First-principles data

## NbAgO$_3$ in I4/mcm, no. 140
r²SCAN results
formation energy: -2.07 eV/atom

## FeAgLiF$_6$ in C2, no. 5
r²SCAN+U results
largest atomic moment: 4.05 μB
magnetisation: 0.00 T
lead of parallel spins over the best other order: -3.9 meV per magnetic atom